At the DFT (r2SCAN) level, a Zn atom (bonded to 5 O; to 4 O without the defect; 3.69 Å from the defect) at an O vacancy (charge 0; the missing O was bonded to 3 Ga; nearest metals Ga at 1.4 Å, Ga at 1.7 Å, Ga at 2.4 Å, Zn at 3.4 Å and Zn at 3.7 Å) in non-crystalline Ga-Zn oxide of metal composition Ga:Zn = 1:2 (remark: not checked against measurements; a learned potential made the glass; includes a lasting rearrangement of the glass; with the core hole its sign may differ) shows a Zn 1s binding energy shift without final-state effects, relative to the Zn average in the defect-free film of -0.17 eV and an initial-state Zn 1s core-level binding energy shift relative to the same atom in the defect-free structure of -0.26 eV.